DFT results

* triiron aluminide (Fm-3m), Sc on the Al site (Sc_Al), sublattice concentration 1/8: mBEEF (remark: doubtful: it includes the strain energy of another functional's geometry) substitution energy 1.2 eV
* Ca2GeS4 (P2_1), Se on the S site (Se_S) (site 3 of 4), sublattice concentration 1/16: PBEsol substitution energy 0.3 eV
* Cu2CrGaO4 (C2/m), Pb substituting for Cu, 1 in 8: PBEsol substitution energy 1.1 eV
* In4Al3P3As4 (Cm), Ge on the Al site (Ge_Al) (site 2 of 3), sublattice concentration 1/9: SevenNet-0 (machine-learned potential) substitution energy 1.1 eV
* Ti3Ta2Al2C3 (R3m), Hg on the Al site (Hg_Al) (next to 6 Al, 3 Ta and 3 Ti), sublattice concentration 1/8: r²SCAN+SOC (remark: doubtful: it includes the strain energy of another functional's geometry) substitution energy 0.8 eV
* In4AlAs3Sb2 (P1), Hf on the In site (Hf_In) (site 2 of 4), sublattice concentration 1/12: LDA (remark: doubtful: it includes the strain energy of another functional's geometry) substitution energy 1.2 eV
* L12 Ni3Ge (Pm-3m), Be on the Ni site (Be_Ni), sublattice concentration 1/24: r²SCAN+rVV10 (remark: doubtful: it includes the strain energy of another functional's geometry) substitution energy -0.1 eV
* HgTe (P3221), Na substituting for Hg, 1 in 12: HSE06 (remark: doubtful: it includes the strain energy of another functional's geometry) substitution energy -0.3 eV
* Bi2STeI2, Br on the I site (Br_I) (site 2 of 2) in a sheet, sublattice concentration 1/12: PBEsol substitution energy -0.2 eV
* MgHfIr2 (P4/mmm), Zn substituting for Mg, 1 in 8: SevenNet-0+D3(BJ) (machine-learned potential) substitution energy 0.4 eV
* Zr5Pb3S (P6_3/mcm), Se on the S site (Se_S), sublattice concentration 1/4: PET-OMat-S (machine-learned potential) substitution energy 0.8 eV
* L12 Fe3Ga, In on the Ga site (In_Ga), sublattice concentration 1/8: MACE-MPA-0 (machine-learned potential) substitution energy 1.3 eV
* TaMo3S4Se4, Te on the S site (Te_S) (site 2 of 4) in a sheet, sublattice concentration 1/12: r2SCAN substitution energy 1.2 eV
* C11b Cr2Al (I4/mmm), Si on the Cr site (Si_Cr), sublattice concentration 1/18: MACE-MPA-0 (machine-learned potential) substitution energy 0.1 eV
* CuAl3 (I4/mmm), Cd on the Al site (Cd_Al) (site 1 of 2), sublattice concentration 1/24: PET-OMat-S (machine-learned potential) substitution energy 0.6 eV
* permingeatite (Cu3SbSe4), Sc on the Sb site (Sc_Sb), sublattice concentration 1/4: r²SCAN+D3(BJ)-ATM substitution energy -3.4 eV
* WFeCo2 (P4/mmm), Mo on the W site (Mo_W), sublattice concentration 1/8: SCAN (remark: doubtful: it includes the strain energy of another functional's geometry) substitution energy 0.2 eV
* Ni3Sn-type Ti3In, Zn on the In site (Zn_In), sublattice concentration 1/6: r²SCAN+D3(BJ) substitution energy 0.5 eV
* MnWN2 (P6_3/mmc), Mo on the W site (Mo_W), sublattice concentration 1/8: MACE-MPA-0 (machine-learned potential) substitution energy -0.3 eV
* Ta4NbV3C8 (Pmm2), Ge on the C site (Ge_C) (site 4 of 6), sublattice concentration 1/16: PBEsol substitution energy 3.9 eV
* ilmenite CdSnO3 (R-3), Hf substituting for Sn, 1 in 8: BEEF-vdW (remark: doubtful: it includes the strain energy of another functional's geometry) substitution energy -5.4 eV
* KBa2BiO5 (Immm), P on the O site (P_O) (next to 1 Bi), sublattice concentration 1/20: r2SCAN substitution energy 4.6 eV
* magnesium tin nitride (Pna2_1), Nb on the Sn site (Nb_Sn), sublattice concentration 1/8: SevenNet-l3i5 (machine-learned potential) substitution energy -2.6 eV
* YAu2Si2 (I4/mmm), Sb on the Si site (Sb_Si), sublattice concentration 1/10: r2SCAN substitution energy 0.8 eV